crystal  space group  system  method  result
NaFeClBr₃  P1  same cell size and shape as AgFeClBr₃  HSE06  maximum local spin moment 3.936 Bohr magnetons
TiRuNi₂Si₅  P3m1  -  PBEsol  E_form -0.49 eV per atom
Pb₂CdBr₆  P-31m  -  LDA  calculated Eg^dir 2.571 eV
ZrS2  R-3m  -  rev-vdW-DF2  calculated Eg^dir 1.489 eV
ordered Zr₀.₅Ti₀.₅WC₂  C2/m  -  BLYP  E_form -0.55 eV per atom
WCu₃  Pmmn  same cell size and shape as WNi₃  PBEsol  N(E) within ~0.4 eV of EF 0.745 states/eV per atom
NaCl-type SnTe  -  ε = -2.4% along [001], all other strain components zero  rVV10  strain energy 8.180 meV per atom; tension-positive uniaxial stress -2.987 GPa
CrNi5  P4/mmm  -  r2SCAN  net spin moment 0.56 μB per atom